First-principles data

- cubic CdSe(110) covered by MgO(100): r²SCAN+rVV10 work of separation per unit area 0.354 J/m², shortest interatomic distance across the interface 2.42 Å, potential step due to the interface dipole -0.995 eV
- R-3m KNdS2(0001) on P63/mmc InSe(0001): r²SCAN+rVV10 with HSE06 band edges (remark: 4f levels left out) valence band offset ΔEv (positive if lower in InSe) 1.20 eV, conduction band offset ΔEc (positive if lower in InSe) 3.15 eV
- C₄₉-TiSi₂/GaSb(110) stack: r²SCAN with HSE06 band edges (remark: this method failed a lab check: a barrier's change between two contacts on one III–V crystal; this method failed a lab check: a barrier's change between two nitrides or other such compounds on Si or Ge) electron Schottky barrier 0.216 eV, hole Schottky barrier 0.321 eV
- Sr₄P₂O(001) covered by Ca₃PN(100): r²SCAN+rVV10 work of separation per unit area 1.03 J/m², shortest interatomic distance across the interface 2.33 Å, potential step due to the interface dipole 0.721 eV